Simulation summary

Within MGGAC, Cs<sub>4</sub>Sn<sub>2</sub>Cl<sub>4</sub>IBr<sub>3</sub> (space group Amm2, #38) is found to have an electron effective mass of 0.30 m_e. Within DFT-r2SCAN, TiCo6Ge6 (space group P6/mmm) is found to have a density of states within about 0.4 eV of the Fermi level of 0.631 states/eV per atom.